First-principles data

Task: estimate the DFT-r2SCAN result for Ho5Pt2Te2 (Cmcm) (remark: 4f moments left out).
Answer: total magnetic moment per atom 0.0 μB per atom

Q: What does DFT-r2SCAN give for orthorhombic PaZrCo (Fddd)?
A: The total magnetic moment per atom is 0.0 μB per atom.

Task: estimate the r2SCANh result for monoclinic Zn12W11TeO48 (C2).
Answer: total magnetic moment per atom 0.0 μB per atom

Q: What does DFT-r2SCAN give for rhombohedral HgZnSe2 (R3m)?
A: The total magnetic moment per atom is 0.0 μB per atom.

Q: What does r2SCAN+rVV10 give for trigonal CdAs2 (P-3m1)?
A: The total magnetic moment per atom is 0.0 μB per atom.

Task: estimate the r2SCAN+rVV10 result for orthorhombic Y4SiTe3 (Cmmm).
Answer: total magnetic moment per atom 0.0 μB per atom

Q: What does DFT-PBEsol give for hexagonal Sc5Ru3 (P63/mcm)?
A: The total magnetic moment per atom is 0.0 μB per atom.

Task: estimate the r2SCAN+rVV10 result for orthorhombic Pr2Au5Zn5 (Cmmm) (remark: 4f moments left out).
Answer: total magnetic moment per atom 0.0 μB per atom

Q: What does DFT-r2SCAN give for tetragonal Ba2CuScO4 (P4/mmm)?
A: The total magnetic moment per atom is 0.0 μB per atom.

Task: estimate the DFT-r2SCAN result for alpha-RbN3.
Answer: total magnetic moment per atom 0.0 μB per atom

Q: What does DFT-r2SCAN give for rhombohedral Ni4Ga3Si (R3)?
A: The total magnetic moment per atom is 0.0 μB per atom.

Q: What does r2SCAN+rVV10 give for Sc3VO6 (R-3) (remark: the magnetic order is undecided)?
A: The total magnetic moment per atom is 0.2 μB per atom.

Task: estimate the r2SCAN+rVV10 result for monoclinic Y2NiGa (P21/m).
Answer: total magnetic moment per atom 0.0 μB per atom

Task: estimate the r2SCAN+U result for V6O11 (P-1).
Answer: total magnetic moment per atom 0.5 μB per atom

Task: estimate the DFT-r2SCAN result for Nd2Mo3O12 (C2/c) (remark: 4f moments left out).
Answer: total magnetic moment per atom 0.0 μB per atom

Q: What does r2SCAN+rVV10 give for monoclinic LiGe3AsTe5 (Cm)?
A: The total magnetic moment per atom is 0.0 μB per atom.